| Formula | Case | Functional | Remark | Result |
|---|---|---|---|---|
| an O vacancy near the interface of Al2SiO5 on GaN(0001) | 4.0 Å into the amorphous Al2SiO5 from interface 1, the Ga face, (0001), of GaN against Al2SiO5, at a site bonded to 2 Al + 1 Si | TASK | one site in one model; a metastable level in HSE06; a nearby site is lower; a lower state of another sort isn't counted; includes a wider rearrangement of the stack; a lower structure may be missing; the same calculation in HSE06 missed its lab check | E$_t$ − E$_v$ (+2/+1), GaN 2.76 eV |
| near-interface Ga dangling bond (three N neighbours) with an extra Cl, SiO$_2$ on GaN(1-100) | 0.6 Å into the GaN from interface 1 | HISS | one site in one model; a lower structure may be missing; the passivant also bonds to other atoms; its depth differs with its charge; the same calculation in HSE06 missed its lab check | E$_t$ − E$_v$ (+2/0), GaN 0.54 eV |
| an N vacancy near the interface of pseudomorphic Al0.25Ga0.75N on GaN(0001) | 1.6 Å into the Al0.25Ga0.75N from interface 2, the N face, (000-1), of GaN against Al0.25Ga0.75N | HISS | one site in one model; a metastable level in HSE06; the same calculation in HSE06 missed its lab check | E$_t$ − E$_v$ (+3/+2), GaN 0.89 eV; E$_t$ − E$_v$ (+2/+1), GaN 0.83 eV |
| near-interface O_i at the GaN(0001)/Al$_2$O$_3$ interface | 3.8 Å into the amorphous Al2O3 from interface 1, the Ga face, (0001), of GaN against Al2O3, bonded to 2 Al + 1 Ga at charge 0, bonded to 2 Al + 1 Ga at charge -2 | HISS | one site in one model; a metastable level in HSE06; includes a wider rearrangement of the stack; the defect moves or rebonds away from this site; the same calculation in HSE06 missed its lab check | E$_t$ − E$_v$ (-1/-2), GaN 0.77 eV |
| Si DB (N_3 back-bonds) with added O, Si$_3$N$_4$ on polar GaN, near-interface | 1.0 Å into the amorphous Si3N4 from interface 2, the N face, (000-1), of GaN against Si3N4 | DFT-HSE06 | one site in one model; a metastable level; a lower structure may be missing; the passivant also bonds to other atoms; this method missed its lab check | E$_t$ − E$_v$ (0/-1), GaN 0.67 eV |
| Al vacancy near the heterointerface of Al$_{0.5}$Ga$_{0.5}$N grown pseudomorphically on GaN(0001) | 1.6 Å into the Al0.5Ga0.5N from interface 1, the Ga face, (0001), of GaN against Al0.5Ga0.5N, at a site bonded to 4 N | TASK | one site in one model; one charge is only metastable; the defect moves or rebonds away from this site; the same calculation in HSE06 missed its lab check | E$_t$ − E$_v$ (+4/+3), GaN -0.58 eV |
| interstitial H near the interface of HfO2 on GaN(0001) | 0.1 Å into the GaN from interface 2, the N face, (000-1), of GaN against HfO2, bonded to 1 N at charge +1, bonded to 2 Hf at charge -1 | DFT-r2SCAN | one site in one model; the same calculation in HSE06 missed its lab check | E$_t$ − E$_v$ (+1/-1), GaN 2.27 eV |